Calculated properties

- In2GeSiO7 [Cm], +0.75% biaxial strain in the (100) plane: HSE06@PBE theoretical VBM–CBM gap 3.89 eV
- BaPbSn2O6 [P4/mmm], +3.6% shear strain between [110] and [001]: B3LYP theoretical VBM–CBM gap 3.19 eV